Simulation summary

[HSE06] LiICl2 (space group P63/mmc), at 0.5 GPa: length of lattice vector a = 4.037 Å, cell length c = 15.19 Å, density = 3.170 g/cm^3, mean NN distance = 2.571 Å, shortest Li–X distance (X in the first shell) = 2.646 Å, distance from lithium to the furthest atom in its first coordination sphere = 2.646 Å